According to HSE06 hybrid DFT, TiTaCo3Ir (R3m) has a net magnetic moment μ of 0.96 μB per atom.
At the optB88-vdW level, CoNi6AgAl8 (Cmmm) shows a net magnetic moment μ of 0.01 μB per atom.
According to vdW-DF2, MnN2Se2 (P-3m1) (-3% biaxial strain in the (0001) plane) has a net magnetic moment μ of 0.53 μB per atom.
At the HSE06 hybrid DFT level, MgMnCoPt (F-43m) shows a net magnetic moment μ of 1.53 μB per atom.
According to r2SCAN meta-GGA, MoAu3 (I4/mmm) (remark: doubtful) has a net magnetic moment μ of 0.63 μB per atom.
At the HSE06 hybrid DFT level, BaMn3O4 (Cmmm) shows a net magnetic moment μ of 1.38 μB per atom.
At the rSCAN level, TiCrIrZn (F-43m) shows a net magnetic moment μ of 0.75 μB per atom.
At the HSE06+D3(BJ) level, WVS2Se2 (P-6m2) shows a net magnetic moment μ of 0.17 μB per atom.